Simulation summary

r2SCAN run on orthorhombic MgZnO2 (Pmc2₁) doped with F at 1.56% of the O sites, i.e. 6.6×10²⁰ F per cm³, ordered alloy, periodic array of neutral dopants, site beside 2 Mg and 2 Zn, at the undoped r2SCAN lattice, site symmetry m (remark: not checked against measurements; another form is close in energy, and other methods may prefer it) finished: mean nearest-neighbor distance of F = 2.160 Å, shortest nearest-neighbor distance of F = 2.007 Å, longest nearest-neighbor distance of F = 2.308 Å, displacement of F from the lattice site = 0.11 Å, mean nearest-neighbor distance of the replaced atom in the undoped host = 1.977 Å, mean linear lattice strain if the cell were freed = 0.182 %